| Crystal | Space group | Functional | Zr 4d orbital occupancy per atom | Centre of gravity of the occupied Zr 4d states with respect to the Fermi energy [eV] | V 3d orbital occupancy per atom | Centre of gravity of the occupied V 3d states with respect to the Fermi energy [eV] | Co 3d orbital occupancy per atom | Centre of gravity of the occupied Co 3d states with respect to the Fermi energy [eV] |
|---|---|---|---|---|---|---|---|---|
| ZrVCo | Amm2 | r2SCAN | 3.2 | -1.98 | 4.0 | -1.56 | 7.8 | -2.13 |